Computed values

F-terminated Si(100)-(2×1) (one F per dimer atom), etch step (*Si)2(*SiF)Si• + XeF2(g) → (*Si)2(*SiF)SiF + XeF(g) (the dangling bond taking F from XeF2), 1.18 nm² surface cell; r2SCAN+rVV10 (remark: its k-points omit Γ, so the gap may be too wide); highest occupied level of the slab (before the step, relative to vacuum) -6.46 eV; lowest unoccupied level of the slab (before the step, relative to vacuum) -5.38 eV; highest occupied level of the slab (after the step, with any gaseous product gone, relative to vacuum) -6.77 eV; lowest unoccupied level of the slab (after the step, with any gaseous product gone, relative to vacuum) -5.34 eV
reactant-side complex (gas-phase ligand exchange, CuCl + SiH2I2 → CuI + SiH2ClI), S = 0; PW6B95-D3(BJ)//ωB97X-D3(BJ) (remark: not checked against measurements); enthalpy at 298 K relative to the separated reactants -103.3 kJ/mol
transfer of one hydrogen atom from adsorbed CH2OH to the Mo/N-terminated β-Mo2N(001) surface to leave adsorbed HCHO; harmonic transition-state theory on rev-vdW-DF2 (remark: this method missed its lab check on barriers); log10 of the backward rate constant in s⁻¹ (300 °C, per site at unit coverages) -0.6
ZnInGaO4 in R3m, Ga-site Ir (Ir_Ga), optimal growth conditions for doping, Ir at 0 eV and Ga at -3.27 eV on a chemical-potential scale where the pure elements are 0; r2SCAN with HSE06 band edges (remark: not checked against measurements); formation energy with Fermi level at valence band top (charge +2) -0.42 eV; formation energy with Fermi level at valence band top (charge +1) 0.66 eV; formation energy with Fermi level at valence band top (charge 0) 2.64 eV; formation energy with Fermi level at valence band top (charge -1) 5.52 eV; formation energy with Fermi level in mid gap 2.17 eV
quartz (SiO2) in P3221, Ga–C defect pair (Ga_Si–C_O), charge 0, spin 1/2, about C1 symmetry, nucleus: C with 1 O at 1.38 Å, 1 Si at 1.83 Å and 1 Ga at 1.89 Å, part of the defect and with the most spin; r2SCAN on HSE06 geometries (remark: in a test radical the isotropic part was over 25% off the all-electron value); isotropic ¹³C hyperfine coupling a 157 MHz; axial ¹³C hyperfine coupling b (A∥ = a + 2b) 74.2 MHz
CH3OH* → CH2OH* + H* on EtCp-precovered Ru(0001) (1.3 EtCp/nm²), surface cell area 1.59 nm²; r2SCAN+rVV10//rev-vdW-DF2 (remark: not checked against measurements); reaction energy (each species adsorbed separately) -0.39 eV
aqueous-phase scission of the germanium–tin bond in GeH3-SnH3 (a molecular model for GeSn) by the OH⁻ ion, 1 M etchant, +3 explicit H2O, direct reaction, no adduct formed; ωB97M-V/SMD//B3LYP-D4 (remark: this method missed its lab check); Gibbs energy of the reactant complex relative to the separated reactants (25 °C) 30.1 kJ/mol; Gibbs energy of the first transition state relative to the separated reactants (Ge-O forms and Ge-Sn breaks, 25 °C) 74.9 kJ/mol; Gibbs energy of the intermediate relative to the separated reactants (with the bond broken and a new group on the center, 25 °C) 53.7 kJ/mol; Gibbs energy of the second transition state relative to the separated reactants (H transfer, 25 °C) 106.2 kJ/mol; Gibbs energy of the product complex relative to the separated reactants (25 °C) 43.6 kJ/mol
abstraction MoCl4(g) + CH3(g) → MoCl3(g) + CH3Cl(g); PW6B95-D3(BJ)//ωB97X-D3(BJ) (remark: the same calculation in ωB97M-V missed its lab check on transition metals' reaction enthalpies); reaction enthalpy at 298 K -15.7 kJ/mol
gas-phase reaction Hf(nBu)(NMe2)3 → HfH(NMe2)3 + C4H8, C4H8: 1-butene; CCSD(T)//PBE0-D3(BJ) (remark: not checked against measurements); activation enthalpy at 298 K (one step) 132.9 kJ/mol
TiCpCl3 adsorbed on Si-terminated TiSi(210) (axes b < c < a); rev-vdW-DF2; shortest bond from adsorbate Ti to surface Si 2.45 Å; shortest bond from adsorbate Cl to surface Ti 2.36 Å; longest Ti-C bond length within the adsorbate 2.44 Å; longest C-C bond length within the adsorbate 1.42 Å; longest Ti-Cl bond length within the adsorbate 2.62 Å
reaction RhF6(g) + 3 H2O(g) → Rh(s) + 3/2 O2(g) + 6 HF(g); ωB97M-V with measured sublimation enthalpies (remark: this method missed its lab check); reaction enthalpy at 298 K -3.11 eV
the gas-phase dissociative ionization e⁻ + PtCl(CO) → Pt(CO)⁺ + Cl + 2 e⁻; B2GP-PLYP-D3(BJ)//ωB97X-D3(BJ) (remark: not checked against measurements); thermochemical threshold energy at 0 K 12.33 eV
Ir in Fm-3m, free-standing 1.11 nm thick (111) film, 5 atomic layers, with 7.8 N atoms/nm² adsorbed in an ordered layer on the top face, 300 K, current along [1-21]; PBEsol + non-self-consistent spin-orbit coupling on rescaled r2SCAN geometries (remark: not checked against measurements); ballistic conductance per width (Fermi level shifted by -0.2 eV) 19.1 G₀/nm; ballistic conductance per width (Fermi level shifted by -0.1 eV) 19.5 G₀/nm; ballistic conductance per width (Fermi level shifted by +0.1 eV) 18.5 G₀/nm; ballistic conductance per width (Fermi level shifted by +0.2 eV) 17.8 G₀/nm
diamond-cubic Ge, substitutional Ru atom (Ru_Ge), M_tot = 0 μ_B at q = 0, M_tot = 1 μ_B at q = -1; HISS + one-dimensional multiphonon theory with HSE06 coupling (remark: the carrier changes its orbital on the way; from an extrapolated curve; other routes probably dominate; such values missed their lab check badly, and real capture can be far faster); direct multiphonon capture cross-section at 300 K (hole capture at charge -1) 1.3e-23 cm²
ZrO2 (amorphous), reaction Zr-O + NH3 → Zr-NH2 + H-O of one molecule with one Zr-O bond, for cleavage of one 2.03 Å bond selected for a low transition-state energy, where the attacked Zr has 7 O neighbors and the departing O has 3 Zr neighbors, with angles of 106° and 110° to the bond at that O; PBE0-D3(BJ) on r2SCAN+rVV10 geometries (remark: not checked against measurements; a learned potential made the glass; other bonds change too; the search is unsure in glasses with a metal); energy of the molecule beside the bond before it reacts (relative to the free gas and the empty glass) -0.51 eV
N occupying the oxygen site in amorphous 2:1:3 In-Ga-Zn oxide, O site, d(Zn–O) = 1.88, 1.92 Å and d(In–O) = 2.04 Å in the defect-free cell; DD-PBE0 (remark: a learned potential made the glass; not checked against measurements, and a related check on crystals missed; one site in one model; includes a lasting rearrangement of the glass); transition level below conduction band (+1/-1) 0.33 eV; transition level above valence band (+1/-1) 2.72 eV
Al(CH3)3Br(ads) → Al(CH3)3(ads) + Br(ads) on Al3Sc(111) with mixed Al/Sc termination; RPBE//rev-vdW-DF2 (remark: an adsorbate has partly split); activation barrier from the adsorbed reactant 0.11 eV
gas-phase reaction MoO2Br2 + SiH(NH2)3 → MoH(O)2Br + SiBr(NH2)3, second reactant: a molecular model of a hydride on nitride; surface modeled: silicon nitride; transition-state theory with Eckart tunneling on ωB97M-V//ωB97X-D3(BJ) (ωB97X-V for some structures) (remark: not checked against measurements; another of the model's groups binds in the highest saddle, which may lie too low); log10 of the reaction probability per collision (100 °C, high-pressure limit) -10.2; log10 of the reaction probability per collision (200 °C, high-pressure limit) -9.5; log10 of the reaction probability per collision (300 °C, high-pressure limit) -9.1; log10 of the reaction probability per collision (400 °C, high-pressure limit) -8.8
amorphous multicomponent oxide with In, Ga and Zn cations in a mole ratio of 2:1:2, Zn atom (neighbours O at 1.89, 1.90 and 1.97 Å; nearest metal Ga at 2.89 Å; 2.1 Å from the defect) at an O vacancy (charge +1; the missing O was bonded to 1 In, 1 Ga and 1 Zn; nearest metals Ga at 1.9 Å, Zn at 2.1 Å, Zn at 2.6 Å, In at 3.0 Å and Ga at 3.7 Å); DFT (r2SCAN) (remark: a learned potential made the glass; this form is never the stable one in HSE06); net s spin on the atom (in its PAW sphere) 0.023 electrons; net p spin on the atom (in its PAW sphere) 0.041 electrons; net d spin on the atom (in its PAW sphere) 0.015 electrons
O vacancy holding two H in amorphous In-Ga-Zn oxide (In:Ga:Zn = 10:1:1), averaged over sites; HSE06 (relaxed in HSE06) + transition-state theory with r2SCAN prefactors (remark: a learned potential made the glass; not checked against measurements; in r2SCAN it would probably ionise first at some sites); log10 of the lowest-barrier hop's rate per second (charge 0, H moves among the metals, at 100 °C) -0.2; log10 of the lowest-barrier hop's rate per second (charge 0, H moves among the metals, at 250 °C) 3.5; log10 of the lowest-barrier hop's rate per second (charge 0, H moves among the metals, at 400 °C) 5.6
solution-phase equilibrium [Zn(C2H7NO)(H2O)4]²⁺ ⇌ [Zn(C2H7NO)(OH)(H2O)]⁺ + H⁺ + 2 H2O (solvent: water), ligand, in any protonation state: ethanolamine; ωB97M-V/C-PCM//B3LYP-D4 with no outer waters and a literature proton hydration energy (remark: the same calculation in ωB97M-V/SMD missed its lab check); pKa at 25 °C 7.9
wurtzite Al0.67Sc0.33N with B on 12.5% of the cation sites, stress-free, one quasi-random Al26Sc16B6N48 cell, uniform polarization reversal through the layered hexagonal structure; HSE06 on r2SCAN+rVV10 geometries; calculated band gap (at the transition state) 2.6 eV
gas-phase reaction HMe-amd → CH3NC(CH3)NCH2 + H2, HMe-amd: N,N'-dimethylacetamidine; RPBE//PBE0-D3(BJ) (remark: the same calculation in ωB97M-V missed its lab check on main-group barriers); activation enthalpy at 298 K (one step) 279.4 kJ/mol
Mo(110) with half a monolayer of O adsorbed at three-fold hollows in a (2×1) pattern, C atom (in C11H13Hf; bonded to 3 H and Hf) of reacted HfCp2Me2 (split into C11H13Hf (on O) and CH3 (on Mo)), adsorbed at an areal density of 0.89/nm²; PBEsol ΔSCF on r2SCAN+rVV10 geometries (remark: not checked against measurements; other products may be lower); core-level C 1s binding-energy shift (relative to C bonded to 3 H and Hf in gaseous HfCp2Me2, after adding the adsorbate-free surface's work function) -0.62 eV
amorphous multicomponent oxide with In, Ga and Zn cations in a mole ratio of 3:1:2, O atom (bonded to 2 In, 1 Ga and 1 Zn at 1.92 to 2.12 Å), no defects, quench #7; r2SCAN with semicore states (remark: such values missed their lab check; a learned potential made the glass); quadrupole coupling C_Q of ¹⁷O -1.03 MHz
the aqueous cleavage of the Si-O bond of Si(NH2)(OH)2-OSiH3 (a cluster model of silicon oxynitride) by HF2⁻, 3 further explicit waters, etchant at 1 mol/L, associative path; ωB97M-V/C-PCM//B3LYP-D4 (remark: this method missed its lab check; the change with temperature is unreliable; probably overstates the barrier, as another protonated group would leave first); log10 of the Eyring rate per bond in s⁻¹ (80 °C, 1 mol/L of etchant) 4.0
gas-phase reaction (CH3)3CNH2 → CH3C(CH2)CH3 + NH3; transition-state theory on PBE0-D3(BJ) with Lindemann falloff (remark: the same calculation in ωB97M-V missed its lab check on main-group rates); log10 of the rate constant in s⁻¹ (300 °C, in 100 Pa of N2) -12.2
amorphous HfO2 with 6.7 OH per nm², reaction [C5H13O2Si]* + Hf(MeCp)2Me(OMe) → Me* + [C5H13O2Si]Hf(MeCp)2(OMe)* (Hf(MeCp)2Me(OMe) = methoxo(methyl)bis(methylcyclopentadienyl)hafnium) at a full inhibitor layer of trimethoxy(propyl)silane (bound by Si(nPr)(OMe)3 + H* → SiC5H13O2* + CH4O; 2.5 per nm²), 1.19 nm² cell, gas at 10 Pa; transition-state theory on HSE06-D3(BJ)//r2SCAN+rVV10 (remark: not checked against measurements; from a constrained structure, not a true saddle; one patch of a glass that a learned potential made; the final products' energy is unknown; with estimated vibrations); log10 of the net rate per site in s⁻¹, ignoring competing reactions (150 °C) -35.9; log10 of the net rate per site in s⁻¹, ignoring competing reactions (250 °C) -29.8; log10 of the net rate per site in s⁻¹, ignoring competing reactions (350 °C) -25.7
corundum (Al2O3), mean over all directions; HSE06 (partly with r2SCAN force constants) + Boltzmann transport (3- and 4-phonon and isotope scattering) (remark: not checked against measurements); lattice thermal conductivity at 300 K (free paths limited by boundaries to 20 nm) 12.9 W/(m K); lattice thermal conductivity at 300 K (free paths limited by boundaries to 100 nm) 21.7 W/(m K); lattice thermal conductivity at 300 K (free paths limited by boundaries to 1000 nm) 31.8 W/(m K)
OH/NH-covered β-Si3N4(0001), with 6.0 OH nm⁻² and 6.0 NH nm⁻², reaction Mo(C6H6)2 → Mo(C6H6)* + C6H6, 1.50 nm² supercell; rev-vdW-DF2//r2SCAN+rVV10 (remark: r2SCAN+rVV10 missed its lab check on barriers; a lower path may exist; a structure isn't fully relaxed; from a constrained structure, not a true saddle; the slab has a lower form); transition-state energy (relative to the separated reactants) 2.34 eV
gas-phase ion-pair formation e⁻ + GeCl3(OPh) → GeCl3⁻ + OPh⁺ + e⁻; ωB97M-V//ωB97X-D3(BJ) (remark: not checked against measurements); thermochemical threshold energy at 0 K 7.51 eV
perovskite SrTiO3 with 6 Sn for Ti in 8 formula units, one quasi-random cell, stress-free, space group P21, pseudocubic axes a ≤ b ≤ c, single domain at 0 K and fixed strain; r2SCAN+rVV10 with PBEsol's Born charges and ε∞ (remark: this method missed its lab check; omits the quantum motion that keeps real SrTiO3 non-polar); lowest principal static permittivity 20.4; middle principal static permittivity 23.0; highest principal static permittivity 25.7